{"formula": "IrSi", "sg": "Pnma", "case": "In diffusion by exchange with a vacancy, substitutional on the Si site, paired with a Si vacancy, b < a < c setting", "xc": "r2SCAN", "remark": "not checked against measurements; an upper bound; activation energies built on it missed their lab check", "activation energy for migration in the [010] direction [eV]": 1.46, "upper limit of the migration energy within the (001) plane [eV]": 2.49, "upper bound on the migration barrier for three-dimensional diffusion [eV]": 2.62, "energy of the highest solute–vacancy exchange transition state above the lowest-energy solute–vacancy pair [eV]": 0.67}
{"formula": "IrAl", "sg": "Pm-3m", "case": "Mg diffusion by exchange with a vacancy, Ir-site substitutional–vacancy pair, vacancy also on the Ir site", "xc": "optB86b-vdW on r²SCAN geometries", "remark": "not checked against measurements; an upper bound; activation energies built on it missed their lab check", "activation energy for migration in three dimensions [eV]": 4.61, "energy of the highest solute–vacancy exchange transition state above the lowest-energy solute–vacancy pair [eV]": 1.43}
{"formula": "NiSi2", "sg": "Fm-3m", "case": "Ag migration by the vacancy mechanism, on Si's site, paired with a vacancy of Si", "xc": "PBEsol on r²SCAN geometries", "remark": "not checked against measurements; an upper bound; activation energies built on it missed their lab check", "activation energy for migration in three dimensions [eV]": 1.21, "energy of the highest solute–vacancy exchange transition state above the lowest-energy solute–vacancy pair [eV]": 1.12}
{"formula": "diffusion of the Co self-interstitial along the coincidence interface of B20 CoSi(001) with Ti(0001)", "case": "CSL-type match of 6:15 surface cells, in-plane rotation 0°, Ti strain 3.4% and -0.5%", "xc": "r2SCAN", "remark": "this method missed its lab check; an idealized interface; the host has moments that may be an artifact; not relaxed in its magnetic state; r2SCAN probably overstates its magnetism; may not be fully relaxed; the interface was relaxed in a higher electronic state", "energy barrier to migration along [100] [eV]": 1.72, "energy barrier to migration along [010] [eV]": 1.86, "excess migration barrier over bulk for the easiest direction [eV]": 0.33, "migration barrier in the easiest direction minus the bulk's, plus the segregation energy [eV]": -4.40}
{"formula": "AuAl2", "sg": "Fm-3m", "case": "Bi migration by the vacancy mechanism, on Al's site, paired with a vacancy of Al", "xc": "PBEsol on r²SCAN geometries", "remark": "not checked against measurements; an upper bound; activation energies built on it missed their lab check", "activation energy for migration in three dimensions [eV]": 1.00, "energy of the highest solute–vacancy exchange transition state above the lowest-energy solute–vacancy pair [eV]": 0.76}
{"formula": "Ta5N6", "sg": "P6_3/mcm", "case": "diffusion of interstitial Ir", "xc": "r2SCAN", "remark": "not checked against measurements; the ideal crystal is unstable in this method; may be a little too low, as the path may rely on the cell's periodic images", "migration barrier within the (001) plane [eV]": 2.89, "upper bound on the migration barrier for three-dimensional diffusion [eV]": 4.16, "solution energy at the highest saddle point, relative to bulk Ir [eV]": 8.29}
{"formula": "ZrB2", "sg": "P6/mmm", "case": "diffusion of interstitial vanadium", "xc": "optB86b-vdW on r²SCAN geometries", "remark": "not checked against measurements", "migration barrier within the (001) plane [eV]": 0.96, "activation energy for migration in three dimensions [eV]": 1.03}
{"formula": "TaB2", "sg": "P6/mmm", "case": "diffusion of interstitial Pd", "xc": "optB86b-vdW on r²SCAN geometries", "remark": "not checked against measurements", "migration barrier within the (001) plane [eV]": 4.13, "upper bound on the migration barrier for three-dimensional diffusion [eV]": 4.17, "solution energy at the highest saddle point, relative to bulk Pd [eV]": 10.62, "true interstitial energy above the ground-state configuration on a host lattice site [eV]": 3.98, "activation energy for migration as a true interstitial, with no stop on a host atom's site [eV]": 0.15}
{"formula": "diffusion of the interstitial Cu along the Σ17 (410)[001] symmetric tilt grain boundary in rock-salt TiN", "xc": "r2SCAN", "remark": "not checked against measurements; a path might leave an antisite behind; not relaxed in its magnetic state", "energy barrier to migration along [1-40] [eV]": 5.46, "excess migration barrier over bulk for the easiest direction [eV]": -0.60, "migration barrier in the easiest direction minus the bulk's, plus the segregation energy [eV]": -7.85}
{"formula": "Ta2C", "sg": "P-3m1", "case": "K migration by the vacancy mechanism, on Ta's site, paired with a vacancy of Ta", "xc": "RPBE on r²SCAN geometries", "remark": "not checked against measurements; activation energies built on it missed their lab check", "migration barrier within the (001) plane [eV]": 4.89, "upper bound on the migration barrier for three-dimensional diffusion [eV]": 7.37, "energy of the highest solute–vacancy exchange transition state above the lowest-energy solute–vacancy pair [eV]": 2.83}
{"formula": "rutile SnO2", "case": "V_{Sn}-mediated Ta_{Sn} diffusion, path: the lowest for long-range travel along one line, charge -3", "xc": "HSE06", "remark": "not checked against measurements", "migration energy ΔE_m [eV]": 3.85, "migration volume (positive if pressure raises the barrier) [Å³]": 2.6, "strain derivative of the migration barrier for biaxial strain in the (001) plane (tensile positive) [meV/%]": -83, "minimum strain derivative of the migration barrier over orientations, uniaxial stress along [100] (tensile strain positive) [meV/%]": -89, "maximum strain derivative of the migration barrier over orientations, uniaxial stress along [100] (tensile strain positive) [meV/%]": 55}
{"formula": "Ta2AlC", "sg": "P6_3/mmc", "case": "diffusion of interstitial In", "xc": "r2SCAN", "remark": "not checked against measurements; may be too low, as another hop didn't converge", "migration barrier within the (001) plane [eV]": 0.16, "upper bound on the migration barrier for three-dimensional diffusion [eV]": 9.01, "solution energy at the highest saddle point, relative to bulk In [eV]": 3.02}
{"formula": "HfB2", "sg": "P6/mmm", "case": "diffusion of interstitial Co", "xc": "PBEsol on r²SCAN geometries", "remark": "not checked against measurements", "migration barrier within the (001) plane [eV]": 1.54, "activation energy for migration in three dimensions [eV]": 2.07, "true interstitial energy above the ground-state configuration on a host lattice site [eV]": 1.25, "activation energy for migration as a true interstitial, with no stop on a host atom's site [eV]": 0.29}
{"formula": "diffusion of the pair of substitutional S and a vacancy on Co sites along the Σ11 (113)[1-10] symmetric tilt grain boundary in fluorite CoSi2", "xc": "r2SCAN", "remark": "not checked against measurements; a lower path may exist", "energy barrier to migration along [1-10] [eV]": 4.29}
{"formula": "diffusion of the O self-interstitial along the (01-12) twin boundary in corundum Al2O3", "case": "charge -2", "xc": "DD-PBE0", "remark": "the same calculation in r2SCAN missed its lab check; no finite-size charge correction", "energy barrier to migration along [2-1-10] [eV]": 1.08, "energy barrier to migration along [01-1-1] [eV]": 0.47, "excess migration barrier over bulk for the easiest direction [eV]": -0.04}
{"formula": "diffusion of the pair of substitutional Cl and a vacancy on Si sites along the (011) twin boundary in C54 TiSi2", "case": "lattice parameters labelled so that a < b < c", "xc": "PBEsol", "remark": "not checked against measurements", "energy barrier to migration along [100] [eV]": 2.44, "energy barrier to migration along [01-1] [eV]": 2.02, "excess migration barrier over bulk for the easiest direction [eV]": 0.83, "migration barrier in the easiest direction minus the bulk's, plus the segregation energy [eV]": -0.18}
{"formula": "WN", "sg": "Pm-3m", "case": "diffusion of interstitial Rh", "xc": "PBEsol on r²SCAN geometries", "remark": "not checked against measurements", "activation energy for migration in three dimensions [eV]": 4.83, "solution energy at the highest saddle point, relative to bulk Rh [eV]": 7.21}
{"formula": "Ti5Si3", "sg": "P6_3/mcm", "case": "Ge diffusion by exchange with a vacancy, initial configuration Ge on Ti site plus V(Ti), ground-state pair has Ge shifted to the Si site", "xc": "optB86b-vdW on r²SCAN geometries", "remark": "not checked against measurements; an upper bound; activation energies built on it missed their lab check", "activation energy for migration in the [001] direction [eV]": 2.37, "upper bound on the migration barrier for three-dimensional diffusion [eV]": 2.65}
{"formula": "RhSi", "sg": "Pnma", "case": "W diffusion by exchange with a vacancy, substitutional on the Rh site, paired with a Rh vacancy, b < a < c setting", "xc": "PBEsol on r²SCAN geometries", "remark": "not checked against measurements; an upper bound; activation energies built on it missed their lab check", "activation energy for migration in the [010] direction [eV]": 2.74, "upper limit of the migration energy within the (001) plane [eV]": 2.97, "upper bound on the migration barrier for three-dimensional diffusion [eV]": 3.62, "energy of the highest solute–vacancy exchange transition state above the lowest-energy solute–vacancy pair [eV]": 2.38}
{"formula": "NbB2", "sg": "P6/mmm", "case": "Y diffusion by exchange with a vacancy, Nb-site substitutional–vacancy pair, vacancy also on the Nb site", "xc": "r2SCAN", "remark": "not checked against measurements; the ideal crystal is unstable in this method; activation energies built on it missed their lab check", "migration barrier within the (001) plane [eV]": 5.99, "upper bound on the migration barrier for three-dimensional diffusion [eV]": 9.86, "energy of the highest solute–vacancy exchange transition state above the lowest-energy solute–vacancy pair [eV]": 5.32}
{"formula": "ScAl", "sg": "Pm-3m", "case": "Pt migration by the vacancy mechanism, on Sc's site, paired with a vacancy of Sc", "xc": "PBEsol on r²SCAN geometries", "remark": "not checked against measurements; the whole cell distorts, so it may depend on the cell's size; an upper bound; activation energies built on it missed their lab check", "activation energy for migration in three dimensions [eV]": 1.11, "energy of the highest solute–vacancy exchange transition state above the lowest-energy solute–vacancy pair [eV]": 1.02}
{"formula": "CuAu-I ordered InGaAs2", "sg": "P-4m2", "case": "Pt migration by the interstitial mechanism, an ordered alloy, path: the lowest for long-range travel, charge 0", "xc": "DD-r²SCAN", "remark": "not checked against measurements", "migration energy ΔE_m [eV]": 0.70}
{"formula": "HfC", "sg": "Fm-3m", "case": "diffusion of interstitial Sb", "xc": "optB86b-vdW on r²SCAN geometries", "remark": "not checked against measurements", "activation energy for migration in three dimensions [eV]": 4.52, "solution energy at the highest saddle point, relative to bulk Sb [eV]": 14.16, "true interstitial energy above the ground-state configuration on a host lattice site [eV]": 3.12, "activation energy for migration as a true interstitial, with no stop on a host atom's site [eV]": 1.40}
{"formula": "Al", "sg": "Fm-3m", "case": "Cu diffusion by exchange with a vacancy, Al-site substitutional–vacancy pair, vacancy also on the Al site", "xc": "r2SCAN", "remark": "not checked against measurements", "activation energy for migration in three dimensions [eV]": 0.65, "energy of the highest solute–vacancy exchange transition state above the lowest-energy solute–vacancy pair [eV]": 0.65, "solute–vacancy binding energy (positive = attractive) [eV]": 0.01}
{"formula": "diffusion of the Ru self-interstitial along the coincidence interface of RuAl(110) with N-terminated TiN(111)", "case": "13:21 supercell match, relative rotation 11.3°, with the strain (1.7% and -1.2%) applied to TiN", "xc": "r2SCAN", "remark": "this method missed its lab check; an idealized interface; metastable, as the host can rebuild around the defect", "energy barrier to migration along [001] [eV]": 1.50, "energy barrier to migration along [1-10] [eV]": 1.50, "excess migration barrier over bulk for the easiest direction [eV]": 1.42, "migration barrier in the easiest direction minus the bulk's, plus the segregation energy [eV]": 0.20}
{"formula": "diffusion of the pair of substitutional Cl and a vacancy on Sc sites in bulk L12 Al3Sc", "xc": "RPBE", "remark": "not checked against measurements; a path might leave an antisite behind", "activation barrier for migration [eV]": 2.34}
{"formula": "diffusion of the pair of substitutional S and a vacancy on Ni sites along the (101) twin boundary in MnP-type NiSi", "xc": "PBEsol", "remark": "not checked against measurements; a lower path may exist", "energy barrier to migration along [010] [eV]": 1.94, "energy barrier to migration along [-101] [eV]": 2.02, "excess migration barrier over bulk for the easiest direction [eV]": -0.03, "migration barrier in the easiest direction minus the bulk's, plus the segregation energy [eV]": -1.69}
{"formula": "Ni3Si", "sg": "Pm-3m", "case": "Al diffusion by exchange with a vacancy, Ni-site substitutional–vacancy pair, vacancy also on the Ni site", "xc": "PBEsol on r²SCAN geometries", "remark": "not checked against measurements; an upper bound; activation energies built on it missed their lab check", "activation energy for migration in three dimensions [eV]": 1.08, "energy of the highest solute–vacancy exchange transition state above the lowest-energy solute–vacancy pair [eV]": 0.75}
{"formula": "Ta4N5", "sg": "I4/m", "case": "diffusion of interstitial Zn", "xc": "RPBE on r²SCAN geometries", "remark": "not checked against measurements", "activation energy for migration in the [001] direction [eV]": 4.76, "upper bound on the migration barrier for three-dimensional diffusion [eV]": 4.84, "solution energy at the highest saddle point, relative to bulk Zn [eV]": 7.35}
{"formula": "diffusion of the interstitial H along the coincidence interface of Si-terminated CoSi2(111) with Si-terminated 3C-SiC(111)", "case": "9:13 supercell match, relative rotation 13.9°, with the strain (1.5% and 1.5%) applied to SiC", "xc": "r2SCAN", "remark": "this method missed its lab check; an idealized interface", "energy barrier to migration along [-101] [eV]": 1.29, "energy barrier to migration along [1-21] [eV]": 1.29, "excess migration barrier over bulk for the easiest direction [eV]": 1.09, "migration barrier in the easiest direction minus the bulk's, plus the segregation energy [eV]": -0.05}
{"formula": "TiC", "sg": "Fm-3m", "case": "Sc diffusion by exchange with a vacancy, Ti-site substitutional–vacancy pair, vacancy also on the Ti site", "xc": "r2SCAN", "remark": "not checked against measurements; an upper bound; a lower path may be missing; activation energies built on it missed their lab check", "activation energy for migration in three dimensions [eV]": 6.13, "energy of the highest solute–vacancy exchange transition state above the lowest-energy solute–vacancy pair [eV]": 3.86}
{"formula": "Mo2C", "sg": "Pbcn", "case": "diffusion of interstitial Ga, b > c > a", "xc": "PBEsol on r²SCAN geometries", "remark": "not checked against measurements", "activation energy for migration in the [001] direction [eV]": 1.37, "activation energy for migration in three dimensions [eV]": 2.29, "solution energy at the highest saddle point, relative to bulk Ga [eV]": 5.87}